DFT results

zinc-blende beryllium monoxide, +1.6% biaxial strain in the (111) plane, other dimensions held
functional: DFT-r2SCAN
ΔE vs. the undeformed cell: 5.766 meV/atom
half-trace of the in-plane stress tensor (compression negative): 8.487 GPa

scandium monotelluride (No. 194), +1% uniaxial strain along [0001]
functional: AM05
ΔE vs. the undeformed cell: 0.386 meV/atom
tension-positive uniaxial stress: 0.530 GPa

ordered Ba0.5Ca0.5ReH9 (No. 164), +2.4% uniaxial strain along [0001]
functional: PET-OMat-S (machine-learned potential)
ΔE vs. the undeformed cell: 1.011 meV/atom
tension-positive uniaxial stress: 1.508 GPa

ordered InSb0.25As0.75 (No. 215), +3.38% shear strain between [110] and [001]
functional: DFT-PBE
ΔE vs. the undeformed cell: 3.104 meV/atom
τ: 0.979 GPa